Q: What does DFT (PBE) give for the (100) surface plane of Pt3In5Ga (I-4m2) (slab thickness = 9.1 Å)?
A: The work function Φ is 4.29 eV.

Q: What does LAK give for Ti2HfCN2 (Imm2)?
A: The N(E) within ~0.4 eV of EF is 0.338 states/eV per atom.

Q: What does DFT (PBEsol) give for antimony-site tin (Sn_Sb) in a sheet of BiSbTe3 (substituted fraction x = 1/4)?
A: The a is 4.290 angstrom, the cell parameter along the b axis is 7.434 angstrom, the vertical height h between the lowest and highest atoms is 7.482 angstrom, the ⟨d⟩ from the doped site to its 6 NNs is 3.067 angstrom and the relative variation of the area per atom is -0.018 %.

Task: estimate the r2SCAN meta-GGA result for phosphorus-site arsenic (As_P) (next to 6 Os and 3 Zr) in ZrOsP (P31m) (substituted fraction x = 1/9).
Answer: a 6.424 angstrom, c-axis length 3.905 angstrom, ⟨d⟩ from the doped site to its 9 NNs 2.619 angstrom and change in cell volume per atom 0.972 %

Q: What does DFT (PBE) give for the (110) surface of TiRhCoAl (P4mm) (4.2 Å film) (remark: doubtful: it includes the strain energy of another functional's geometry)?
A: The surface energy is 1.77 J/m^2.

Q: What does DFT (PBEsol) give for the (11-20) surface plane of Sn2SiGe3 (P3m1) (hydrogen-terminated film, 4.2 Å thick)?
A: The conduction band minimum below the vacuum level is 3.23 eV.

Q: What does DFT (PBE) give for the (010) surface of Pb5S4Te (C2/m) (6.5 Å film)?
A: The valence band maximum below the vacuum level is 4.46 eV.

Task: estimate the HSE06@PBE result for the (101) surface plane of Bi2O2Se (I4/mmm) (slab thickness = 3.7 Å).
Answer: calculated band gap 2.43 eV

Task: estimate the PBE+D3(BJ) result for a 2D slab of ordered CuSe0.5Te0.5 (Pmm2) (1 ML) (remark: doubtful).
Answer: N(E) within ~0.2 eV of EF 0.373 states/eV per atom

Task: estimate the DFT-LDA result for the (110) surface plane of NaCl-type HfC (slab thickness = 14.5 Å).
Answer: surface energy 4.10 J/m^2
Experimentally, HfC (phase not stated) has a mean surface energy of 1.825 J/m² (1773 K, multiphase equilibrium).

Q: What does PBEsol+D3 give for Na2ZnSnO4 (C2/m) (remark: doubtful: it includes the strain energy of another functional's geometry)?
A: The formation enthalpy is -1.82 eV per atom.

Task: estimate the vdW-DF result for a neutral vacancy on the phosphorus sublattice (V_P) in Al4AsSb2P (Pm) (32-atom supercell).
Answer: calculated E_gap (HOMO-LUMO) 0.000 eV

Q: What does PBEsol+D3 give for a sheet of GeS2 (P42/nmc) (1 layer)?
A: The conduction band minimum below the vacuum level is 4.21 eV.

Task: estimate the DFT (PBE) result for a neutral vacancy on the platinum sublattice (V_Pt) in a sheet of PtSe2 (supercell of 36 atoms, under platinum-rich conditions).
Answer: defect formation energy 3.31 eV

Task: estimate the DFT (PBEsol) result for the (100) surface plane of NbMoAs4 (C2/m) (slab thickness = 12.6 Å) (remark: doubtful: it includes the strain energy of another functional's geometry).
Answer: surface energy 0.50 J/m^2

Q: What does SCAN give for Sb substituting for S (site 6 of 7) in NbMo3S7Se (P3m1) (1 in 21) (remark: doubtful)?
A: The N(E) within ~0.4 eV of EF is 0.171 states/eV per atom.